Calculations on ordered WS₀.₇₅Se₁.₂₅ (P3m1) ((0001) plane strained biaxially by +2%) with GFN1-xTB (tight binding) yield a harmonic mean of the directional hole effective masses of 0.642 m_0, an elastic strain energy of 9.355 meV atom⁻¹ and a mean in-plane stress (negative in compression) of 4.016 GPa. With revPBE+D3(BJ), we obtain for In6AlSb7 (I-4m2) a calculated band gap of 0.15 eV. Calculations on Ag₄Cr₃MnO₈ (C2/m) with PBE+U yield a unit-cell edge length a of 12.90 Å, a length of lattice vector b of 6.081 Å, a lattice constant c of 5.369 Å and a β (conventional cell) of 105.3 deg. With PBE+U, we obtain for RbV₃O₈ (P2₁/m) a V/N of 15.0 Å³ per atom. Calculations on Ga2TeSe (P-6m2) (P-6m2 order with 5% unlike pairs) with PBE+rVV10L (remark: doubtful: it includes the strain energy of another functional's geometry) yield an enthalpy of formation of -0.41 eV/atom. With DFT-LDA, we obtain for 2H graphite (C) ((0001) plane strained biaxially by -2.4%) a minimum optical phonon frequency ω_min at the Γ point (imaginary modes negative) of 46.98 cm-1. With PET-OMat-S+D3(BJ) (machine-learned potential), we obtain for LiTaO3 (R-3c) (+1.5% biaxial strain in the (0001) plane) an elastic strain energy of 4.071 meV atom⁻¹ and a mean in-plane stress (negative in compression) of 3.966 GPa. Calculations on Na2CoAlO4 (C2/m) (-0.8% uniaxial strain along [001]) with GGA-PBEsol yield an elastic strain energy of 0.612 meV atom⁻¹ and a σ (uniaxial, tension positive) of -2.369 GPa. Calculations on Mo₃Ni₃Ge₂Si (P-6) with DFT-LDA yield a density of states within about 0.2 eV of the Fermi energy of 0.817 states/eV per atom. Calculations on InYAlN₃ (Cm) with GGA-PBE yield a harmonic mean of the directional hole effective masses of 0.573 m_0. Calculations on RuCoNiSi₆ (P3m1) ((0001) plane strained biaxially by +0.75%) with GGA-PBEsol yield a density of states within about 0.2 eV of the Fermi energy of 0.330 states/eV per atom. With MACE-MPA-0 (machine-learned potential), we obtain for Fe₂PtPdNi₄ (Pmmm) an enthalpy of formation of -0.11 eV/atom. With GGA-PBE, we obtain for Pb₂ZrTiO₆ (P4mm) ([100] axis strained by +1.5%, remaining dimensions unchanged) (remark: doubtful) a harmonic mean of the directional hole effective masses of 0.504 m_0. With GGA-PBEsol, we obtain for Ba₂PbO₄ (Pbam) (in the unit cell of Sr₂PbO₄) an average electron effective mass of 0.45 m_0. With GGA-PBE, we obtain for ordered Ga₀.₅Al₀.₅As (P3m1) ((0001) plane strained biaxially by -2.4%) a calculated band gap of 0.92 eV. Calculations on RhCo (P4/mmm) with MACE-MPA-0 (machine-learned potential) yield a ΔE relative to the R-3m configuration of -13.72 meV atom⁻¹.